DFT results

SCAN run on (110)-oriented tetragonal ordered Hf0.5Ti0.5O2 surface (space group I41md), 7.1 Å thick film finished: conduction band minimum below the vacuum level = 5.1 eV